{"compound": "La6Co2N", "space_group": "C2/m, No. 12", "system": "(010) surface plane, 3.8 Å film", "method": "DFT-PBEsol", "⟨dNN⟩ [angstrom]": 2.385, "distance between the top and bottom atomic planes of the slab [angstrom]": 2.260, "separation of the closest pair of atoms [angstrom]": 2.273}
{"compound": "carbon (C)", "space_group": "P6/mmm, No. 191", "system": "2D sheet, 2 layers", "method": "r2SCAN+rVV10", "⟨dNN⟩ [angstrom]": 1.419, "vertical height h between the lowest and highest atoms [angstrom]": 3.601, "average interlayer distance d [angstrom]": 3.601}
{"compound": "GePbC", "space_group": "P-3m1, No. 164", "system": "(11-20) surface plane, 5.8 Å film", "method": "DFT-r2SCAN", "⟨dNN⟩ [angstrom]": 1.996, "distance between the top and bottom atomic planes of the slab [angstrom]": 4.175, "separation of the closest pair of atoms [angstrom]": 1.830}
{"compound": "Ca5As4P4", "space_group": "C2/m, No. 12", "system": "(010) surface plane, 6.0 Å film", "method": "DFT-HSE06", "⟨dNN⟩ [angstrom]": 2.493, "distance between the top and bottom atomic planes of the slab [angstrom]": 3.925, "separation of the closest pair of atoms [angstrom]": 2.213}
{"compound": "Sc2AgGa", "space_group": "P4/mmm, No. 123", "system": "(110) surface plane, 11.7 Å film", "method": "DFT-r2SCAN", "⟨dNN⟩ [angstrom]": 2.856, "distance between the top and bottom atomic planes of the slab [angstrom]": 9.801, "separation of the closest pair of atoms [angstrom]": 2.783}
{"compound": "ordered Sc0.5In0.25Al0.25N", "space_group": "P4/mmm, No. 123", "system": "(110) surface plane, 4.4 Å film", "method": "DFT-HSE06", "⟨dNN⟩ [angstrom]": 2.075, "distance between the top and bottom atomic planes of the slab [angstrom]": 2.330, "separation of the closest pair of atoms [angstrom]": 1.934}
{"compound": "CsAlTe2", "space_group": "I4/mcm, No. 140", "system": "(100) surface plane, 4.5 Å film", "method": "DFT-HSE06", "⟨dNN⟩ [angstrom]": 2.887, "distance between the top and bottom atomic planes of the slab [angstrom]": 2.651, "separation of the closest pair of atoms [angstrom]": 2.657}
{"compound": "LaScAl2", "space_group": "P4/mmm", "system": "(110) surface, 7.5 Å film", "method": "DFT-r2SCAN", "⟨dNN⟩ [angstrom]": 2.962, "distance between the top and bottom atomic planes of the slab [angstrom]": 5.883, "separation of the closest pair of atoms [angstrom]": 2.838}
{"compound": "Y3Pd2Ga3Ge", "space_group": "P-62m, No. 189", "system": "(10-10) surface plane, 19.1 Å film", "method": "DFT-r2SCAN", "⟨dNN⟩ [angstrom]": 2.766, "distance between the top and bottom atomic planes of the slab [angstrom]": 17.67, "separation of the closest pair of atoms [angstrom]": 2.626}
{"compound": "Mn2CoAl2B2", "space_group": "Cmmm", "system": "(100) surface, 7.1 Å film", "method": "DFT-r2SCAN", "⟨dNN⟩ [angstrom]": 2.111, "distance between the top and bottom atomic planes of the slab [angstrom]": 6.106, "separation of the closest pair of atoms [angstrom]": 1.748}
{"compound": "SrMgLaIn", "system": "thin (110)-oriented layer, about 14 Å thick, with Pb for the outermost In", "method": "DFT-PBEsol", "⟨dNN⟩ [angstrom]": 3.330, "vertical height h between the lowest and highest atoms [angstrom]": 11.64, "substituent–host NN distance in the slab [angstrom]": 3.200}
{"compound": "KCl2", "space_group": "C2/m, No. 12", "system": "(010) surface plane, 10.8 Å film", "method": "DFT-HSE06", "⟨dNN⟩ [angstrom]": 2.612, "distance between the top and bottom atomic planes of the slab [angstrom]": 8.753, "separation of the closest pair of atoms [angstrom]": 2.016}
{"compound": "Ta2S3", "system": "(110) film, about 11 Å thick, with Nb for the outermost Ta", "method": "DFT-PBEsol", "⟨dNN⟩ [angstrom]": 2.375, "vertical height h between the lowest and highest atoms [angstrom]": 10.64, "substituent–host NN distance in the slab [angstrom]": 2.262}
{"compound": "SrNiSi2", "space_group": "R-3m, No. 166", "system": "(10-10) surface plane, 6.7 Å film", "method": "DFT-r2SCAN", "⟨dNN⟩ [angstrom]": 2.486, "distance between the top and bottom atomic planes of the slab [angstrom]": 5.443, "separation of the closest pair of atoms [angstrom]": 2.178}
{"compound": "ordered Mg0.5Cd0.5O", "space_group": "Pmmn, No. 59", "system": "(010) surface plane, 6.7 Å film", "method": "DFT-HSE06", "⟨dNN⟩ [angstrom]": 2.170, "distance between the top and bottom atomic planes of the slab [angstrom]": 4.638, "separation of the closest pair of atoms [angstrom]": 2.088}
{"compound": "SrLaAgSe3", "space_group": "P21/m", "system": "(100) surface, 22.9 Å film", "method": "DFT-HSE06", "⟨dNN⟩ [angstrom]": 2.832, "distance between the top and bottom atomic planes of the slab [angstrom]": 22.40, "separation of the closest pair of atoms [angstrom]": 2.634}
{"compound": "Ti6C3O2", "space_group": "C2/m, No. 12", "system": "(110) surface plane, 4.3 Å film", "method": "DFT-r2SCAN", "⟨dNN⟩ [angstrom]": 2.012, "distance between the top and bottom atomic planes of the slab [angstrom]": 3.281, "separation of the closest pair of atoms [angstrom]": 1.968}
{"compound": "Ti3Ge2", "space_group": "P4/mbm, No. 127", "system": "(100) surface plane, 6.7 Å film", "method": "DFT-r2SCAN", "⟨dNN⟩ [angstrom]": 2.597, "distance between the top and bottom atomic planes of the slab [angstrom]": 5.360, "separation of the closest pair of atoms [angstrom]": 2.577}
{"compound": "PbSnTe2", "space_group": "Amm2, No. 38", "system": "2D sheet, 2 layers", "method": "r2SCAN+rVV10", "⟨dNN⟩ [angstrom]": 2.949, "vertical height h between the lowest and highest atoms [angstrom]": 9.374, "average interlayer distance d [angstrom]": 6.334}
{"compound": "Al6AsSb5", "space_group": "C2", "system": "(100) surface, 6.4 Å film", "method": "DFT-HSE06", "⟨dNN⟩ [angstrom]": 2.584, "distance between the top and bottom atomic planes of the slab [angstrom]": 4.792, "separation of the closest pair of atoms [angstrom]": 2.478}
{"compound": "LaAu2AgAl2", "space_group": "P-3m1, No. 164", "system": "(11-20) surface plane, 11.0 Å film", "method": "DFT-r2SCAN", "⟨dNN⟩ [angstrom]": 2.708, "distance between the top and bottom atomic planes of the slab [angstrom]": 8.932, "separation of the closest pair of atoms [angstrom]": 2.542}
{"compound": "Ag4Al", "space_group": "I4/m", "system": "(101) surface, 10.2 Å film", "method": "DFT-r2SCAN", "⟨dNN⟩ [angstrom]": 2.769, "distance between the top and bottom atomic planes of the slab [angstrom]": 9.279, "separation of the closest pair of atoms [angstrom]": 2.738}
{"compound": "ordered Mg0.25Hg0.75S0.75Se0.25", "space_group": "R3m, No. 160", "system": "(11-20) surface plane, 6.3 Å film", "method": "DFT-r2SCAN", "⟨dNN⟩ [angstrom]": 2.478, "distance between the top and bottom atomic planes of the slab [angstrom]": 4.812, "separation of the closest pair of atoms [angstrom]": 2.385}
{"compound": "In2GeSTe2", "space_group": "I4mm, No. 107", "system": "(100) surface plane, 8.4 Å film", "method": "DFT-r2SCAN", "⟨dNN⟩ [angstrom]": 2.698, "distance between the top and bottom atomic planes of the slab [angstrom]": 7.035, "separation of the closest pair of atoms [angstrom]": 2.297}